Calculations on the gas-phase reaction SiH3(NsBu2) → SiH(NsBu2) + H2 with transition-state theory on ωB97M(2)//PBE0-D3(BJ) (remark: not checked against measurements) yield a log10 of the high-pressure-limit unimolecular rate constant k∞ in s⁻¹ at 200 °C of -15.5, a log10 of the high-pressure-limit unimolecular rate constant k∞ in s⁻¹ at 300 °C of -10.4 and a log10 of the high-pressure-limit unimolecular rate constant k∞ in s⁻¹ at 400 °C of -6.9. With r2SCAN+rVV10, we obtain for Mg-substituted wurtzite ZnO (16.7% cation-site substitution) ((0001) film, 0% biaxial strain, Zn40Mg8O48 SQS cell, homogeneous polarization switching via the h-BN-like structure) (remark: not checked against measurements) a ferroelectric switching energy barrier of 225.6 meV per formula unit and a total energy change on polarization reversal with the dopant configuration frozen of -0.1 meV per formula unit. With PBEsol ΔSCF on r2SCAN+rVV10 geometries, we obtain for an N atom (bonded to H and 2 C, and to Mo of the surface; donating an H bond to O) of intact adsorbed HNMe2 on (110) surface of molybdenum with a 2×1 superstructure of oxygen in threefold hollows at half-monolayer coverage (at a coverage of 0.89/nm²) (remark: its lab check passed, but had no case like this) a N 1s binding energy (referenced to the Fermi level, calibrated to one measured line) of 400.00 eV. With ωB97M-V//ωB97X-D3(BJ), we obtain for gaseous Zr(OEt)3 (name: triethoxozirconium) a Zr 4d component of the MO emptied upon vertical ionization of 62 %, a Zr 5s component of the MO emptied upon vertical ionization of 35 % and a √⟨r²⟩ of the orbital emptied upon vertical ionization of 1.7 angstrom. Calculations on the N–vacancy complex (NC–VSi) in 4H-silicon carbide (P63mc, #186) (4H polytype, charge -1, spin 1, on the hexagonal site of C and the quasi-cubic site of Si, about Cs symmetry, nucleus: Si with 4 C at 1.82 to 1.90 Å, 1.82 Å from the atom with the most spin, mean of 2 alike, the higher in isotropic coupling's size of 2 such) with HSE06 (remark: the isotropic part lacks core polarization) yield an A_iso(²⁹Si) of 14.6 MHz and an anisotropic ²⁹Si hyperfine constant b (A∥ = a + 2b) of -0.30 MHz. Calculations on a shorted capacitor of tetragonal (P4mm) BaTiO3 (001) between VO2-ended SrVO3(001) electrodes (17 cation planes thick, ending in BaO, cubic perovskite SrVO3 strained to fit the film, abrupt single-domain model) with r2SCAN+rVV10 (remark: the same calculation in HSE06 missed its lab check; carriers spilled into the film in r2SCAN+rVV10, so barriers and fields reflect a pinned band edge, not the interface) yield an electron barrier Φ_e at the interface with negative bound polarization charge of 0.48 eV, an electron Schottky barrier height with polarization pointing toward the interface of -0.14 eV, an E_F − E_V at the interface that the polarisation points away from of 1.73 eV and a Φ_p (P pointing toward the interface) of 2.35 eV. With HSE06 + one-dimensional multiphonon theory, we obtain for the O self-interstitial (O_i) in α-quartz silica (M_tot = 0 μ_B at q = 0, M_tot = 1 μ_B at q = -1) (remark: a lower electronic state was found; other routes probably dominate; such values missed their lab check badly, and real capture can be far faster) a σ_p (direct multiphonon, 300 K, q = -1) of 5.2e-15 cm², a σ_p (direct multiphonon, 150 K, q = -1) of 7.6e-15 cm², a σ_p (direct multiphonon, 450 K, q = -1) of 5e-15 cm², a C_p (300 K, direct multiphonon capture, defect charge q = -1 before capture) of 3e-08 cm³/s and a local Arrhenius activation energy of the cross-section for capturing a hole at charge -1, near 300 K of -0.01 eV. With ωB97M-V/SMD//B3LYP-D4, we obtain for the SiH-NH + HF reaction (aq, Si–N cleavage, corner site of the Si4(NH)6 cage model of silicon nitride, other corners bearing H) (1 M etchant, 3 more waters treated explicitly, associative channel) (remark: this method missed its lab check; ωB97M-V's Si-N barriers are far below those from measured etch rates) a gas-phase electronic contribution to the activation free energy at 25 °C of -32.7 kJ mol⁻¹, a solvation part of ΔG_act (continuum model, T = 25 °C) of -13.4 kJ mol⁻¹, a ΔZPE‡ at 25 °C of 14.3 kJ mol⁻¹, a ΔH_therm contribution to ΔG‡(25 °C) of 1.4 kJ mol⁻¹ and a −TΔ‡S (25 °C) of 48.8 kJ mol⁻¹. Calculations on the gas-phase addition MoOCl3 + H2O → Mo(OH)2Cl3 with PBE0-D3(BJ)//ωB97X-D3(BJ) (remark: not checked against measurements) yield an enthalpy barrier at 298 K with respect to the free reactants on the doublet potential energy surface of 67.9 kJ mol⁻¹. With rev-vdW-DF2//r2SCAN+rVV10, we obtain for the reaction Cl* + H* → HCl(g) (recombinative desorption; both atoms leave one Ge atom) with both atoms from the first of two neighbouring top atoms that aren't dimerised (GeH-Cl and GeH-H) on otherwise H-covered Ge(001) with a (2×1) reconstruction (cell cross-section 2.56 nm² parallel to the surface) (remark: r2SCAN+rVV10 missed its lab check on barriers) an activation energy E_a of 1.66 eV and a backward barrier from the adsorbed products of 0.66 eV. Calculations on a W adatom on a pseudomorphic monolayer of Au on W(110) with r2SCAN+rVV10 (remark: not checked against measurements; a lower site may have been missed; the adatom is metastable, as it's lower once it enters or rearranges the surface; functionals disagree on its spin; the added element's arrangement is assumed) yield an adatom migration barrier for hopping in the most favourable direction of 0.527 eV and an activation energy for adatom exchange with a surface atom of 0.291 eV. Calculations on the aqueous cleavage of the Ti-O bond of Ti(OH)3-OSi(OH)3 (a cluster model of a silicate of Ti) by water (model with 3 extra explicit waters, bond hydrolysis in pure water) with ωB97M-V/SMD//B3LYP-D4 (remark: this method missed its lab check; the metal has fewer neighbors than in many solids, so may react far more easily than its film; the metal may hold too few waters; ωB97M-V's barriers on metals are below measured ones; forms with a further bridge, which can be much lower, were left out) yield a gas-phase electronic contribution to the activation free energy at 25 °C of 33.7 kJ mol⁻¹, a solvation part of ΔG_act (continuum model, T = 25 °C) of 5.4 kJ mol⁻¹, a ΔZPE‡ at 25 °C of -6.7 kJ mol⁻¹, a ΔH_therm contribution to ΔG‡(25 °C) of -0.7 kJ mol⁻¹ and a −TΔ‡S (25 °C) of 0.3 kJ mol⁻¹.